orthorhombic PdSr<sub>2</sub>O<sub>3</sub> (space group Immm, no. 71) by LAK → theoretical HOMO-LUMO gap 0.869 eV
tetragonal Fe<sub>2</sub>CuSr<sub>3</sub>O<sub>6</sub> (space group P4/mmm, no. 123), neutral O vacancy (VO) (next to 2 Fe), 48-atom cell, from the pure elements by r2SCAN (remark: doubtful: it includes the strain energy of another functional's geometry) → formation energy E<sub>f</sub> 4.87 eV